compound  symmetry  system  functional  result
NaOsO3  Im-3  -  r2SCAN meta-GGA  formation energy from the elements -1.43 eV per atom
Li₂Mg(CO₃)₂  #2  -  r2SCAN+rVV10  shear modulus μ 41 GPa; E-modulus 105 GPa
Zr₃Ta₂BeSi₃  #193  no spin  r2SCAN meta-GGA  shear modulus μ 114 GPa; E-modulus 280 GPa
V₃O₇ (trivanadium heptaoxide)  #82  -  GGA-PBE  maximum magnetic moment on an individual atom 0.49 μ_B; volume magnetization μ_0M 0.00 T; energy of the lowest non-ferromagnetic order relative to the ferromagnetic state -17 meV per magnetic atom
monoclinic LiMnO2  C2/m  -  r2SCAN+U+rVV10  energy relative to the most stable decomposition products 19 meV/atom
ZrPtSn  #186  -  GGA-PBE  crystallographic density D_x 10.78 g/cc; energy relative to the most stable decomposition products 156 meV/atom; energy of cohesion 5.84 eV per atom; total DOS at the Fermi energy 0.20 per eV per atom
NaY(CO3)2  I222  -  r2SCAN meta-GGA  calculated band gap 5.92 eV
NiPSe3  R-3  -  r2SCAN+rVV10  maximum magnetic moment on an individual atom 1.33 μ_B; volume magnetization μ_0M 0.00 T; energy of the lowest non-ferromagnetic order relative to the ferromagnetic state -47 meV per magnetic atom
Ba(N₃)Cl  #11  -  r2SCAN meta-GGA  calculated band gap 4.53 eV
Cd₂FeOCl₅  #12  -  r2SCAN+U  crystallographic density D_x 3.29 g/cc; energy relative to the most stable decomposition products 119 meV/atom
Li₃Cr₂O₅  #1  -  r2SCAN+U  crystallographic density D_x 3.98 g/cc
CaMg3Mn4O12  Im-3  -  r2SCAN+U  shear modulus μ 132 GPa; E-modulus 328 GPa